First-principles data

PBEsol gives Hf0.5Zr0.5O2 + 6.25 at.% Gd (cation basis), orthorhombic Pbca, antipolar, with 1.56% of O sites empty to balance the dopant charge (clamped to the polar phase's (111) plane at 0% biaxial strain, in its own lowest orientation, one quasi-random Hf15Zr15Gd2O63 cell) (remark: not checked against measurements) a relative energy (polar Pca2_1 film = 0) of -9.6 meV per formula unit.

PBEsol predicts that the monoclinic polymorph of HfO2 (space group P21/c) (clamped to the polar phase's (011) plane at +3% biaxial strain, in its own lowest orientation) (remark: not checked against measurements) has a relative energy (polar Pca2_1 film = 0) of -23.6 meV per formula unit.

PBEsol gives antipolar orthorhombic (Pbca) HfO2 with Ce on 6.25% of the cation sites (clamped to the polar phase's (001) plane at -3% biaxial strain, in its own lowest orientation, one quasi-random Hf30Ce2O64 cell) (remark: not checked against measurements) a relative energy (polar Pca2_1 film = 0) of -83.8 meV per formula unit.

r²SCAN predicts that polar orthorhombic (Pca21) Hf0.5Zr0.5O2 with Y on 6.25% of the cation sites and compensating vacancies on 1.56% of the O sites (clamped to the polar phase's (001) plane at 0% biaxial strain, in its own lowest orientation, one quasi-random Hf15Zr15Y2O63 cell) (remark: not checked against measurements) has a relative energy (polar Pca2_1 film = 0) of 0.0 meV per formula unit.

PBEsol predicts that Hf0.5Zr0.5O2:Sc (6.25 cat%) in the monoclinic P21/c phase with compensating V_O on 1.56% of sites (clamped to the polar phase's (111) plane at -2% biaxial strain, in its own lowest orientation, one quasi-random Hf15Zr15Sc2O63 cell) (remark: not checked against measurements; the monoclinic phase is strongly distorted) has a relative energy (polar Pca2_1 film = 0) of -1.6 meV per formula unit.